## rhombohedral LiBiNF (space group R3m, No. 160)
PBE+D3(BJ) results
theoretical electronic band gap: 1.4 eV